Simulation summary

PBEsol predicts that the Cu$_{8}$AuNi$_{2}$ (001) surface (space group C2/m) (slab thickness = 11.0 Å) has a surface energy of 2.34 J/m2. r2SCAN+D3(BJ) gives an atomically thin sheet of GeTiTe$_{3}$ (remark: doubtful: a missing or small moment may come from starting with too little spin, or none) a work function of 4.52 eV. LDA+U+SOC predicts that CmO (space group Fm-3m) (remark: not the ground state) has a magnetic moment of 3.23 μB/atom. PBEsol predicts that BiGaTe$_{2}$ (space group R$\bar{3}$m) (remark: without LO-TO splitting) has a highest zone-center phonon of 118 cm-1. HSE06 predicts that neutral Hg on the S site (next to 1 Hg and 3 Mg) in ZnHg$_{2}$Mg$_{2}$S$_{5}$ (space group Cm) (30-atom supercell, referenced to the pure elements) (remark: doubtful: two programs disagree under PBEsol) has a formation energy of 4.04 eV. PET-OMat-S (machine-learned potential) predicts that Ag$_{3}$MgCa$_{4}$Sr$_{4}$ (space group P1) has a formation energy of -0.18 eV/atom. PET-OMat-S (machine-learned potential) predicts that a Sn-for-Si substitution (site 2 of 7) in Ge$_{7}$Si$_{7}$C$_{2}$ (space group P1) (1/14 substitution) has a substitution energy of 0.68 eV. HSE06 predicts that the Sn$_{4}$Cu (101) surface (space group P4/nbm) (slab thickness = 6.4 Å) has a work function of 4.19 eV. HSE06 predicts that a neutral Cu interstitial in Ag7Cu (space group I4/mmm) (32-atom cell) has a density of states within about 0.4 eV of the Fermi level of 0.237 states/eV per atom. r2SCAN+D3(BJ) predicts that a neutral Ga vacancy defect (site 4 of 6) in Al$_{2}$Ga$_{6}$N$_{7}$P (space group P3m1) (48-atom supercell) has a density of states within about 0.4 eV of the Fermi level of 0.137 states/eV per atom. HSE06 gives a neutral W vacancy (next to 8 W) in TiTa2W5 (space group I4/mmm) (32-atom cell) a density of states within about 0.4 eV of the Fermi level of 0.718 states/eV per atom. HSE06 predicts that a P-for-Se substitution (site 3 of 3) in Ta$_{2}$Li$_{2}$Se$_{3}$S (space group P3m1) (1/12 substitution) (remark: doubtful: the cell isn't fully relaxed) has a substitution energy of 0.88 eV.